DFT results

CaIn2F8 (C2/m) by r2SCAN meta-GGA → hole effective mass mh* at 9° to the [101] axis 8.1 m_0, hole effective mass mh* at 18° to the [10−1] axis 14 m_0, b-axis hole effective mass 14 m_0
ReBr₄ (rhenium(IV) bromide) (C2/m, #12) by r²SCAN+rVV10 → b-axis hole effective mass 0.67 m_0, hole effective mass at 7° from the c axis 2.2 m_0, hole mass 7° off the bc-plane normal 5.6 m_0
BaBi₂Ta₂O₉ (barium bismuth tantalate) (I4/mmm, #139) by r2SCAN meta-GGA → mh (∥ ab) 1.9 m_0, mh* (∥ c) 40 m_0
β-lithium orthophosphate by r2SCAN meta-GGA → hole eff. mass (a direction) 3.6 m_0, mh* (∥ c) 5.6 m_0, b-axis hole effective mass 5.8 m_0
SrTcH9 (P63/mmc) by r2SCAN meta-GGA → mh (∥ ab) 1.1 m_0, mh* (∥ c) 0.72 m_0
IrSeI (C2/m, #12) by r²SCAN+rVV10 → hole effective mass at 3° from the c axis 0.71 m_0, b-axis hole effective mass 0.87 m_0, hole mass 3° off the bc-plane normal 1.3 m_0
CsBiUO₆ (Imma, #74) by r2SCAN meta-GGA → b-axis hole effective mass 1.1 m_0, hole eff. mass (a direction) 1.7 m_0, mh* (∥ c) 2.3 m_0
BaSr₂MgSe₄ (Cmcm, #63) by r²SCAN+rVV10 → mh* (∥ c) 0.54 m_0, hole eff. mass (a direction) 2.0 m_0, b-axis hole effective mass 2.2 m_0
CsKSb₂O₄ (C2, #5) by r2SCAN meta-GGA → hole effective mass at 6° from the c axis 1.3 m_0, hole mass 6° off the bc-plane normal 14 m_0, b-axis hole effective mass 14 m_0
NaAg2AlF6 (R-3) by r2SCAN meta-GGA → mh (∥ ab) 6.9 m_0, mh* (∥ c) 36 m_0
MgCdTeSe (R3m) by r²SCAN+rVV10 → mh (∥ ab) 0.45 m_0, mh* (∥ c) 6.3 m_0
Rb4Mg3Cl10 (I4/mmm) by r²SCAN+rVV10 → mh (∥ ab) 2.3 m_0, mh* (∥ c) 41 m_0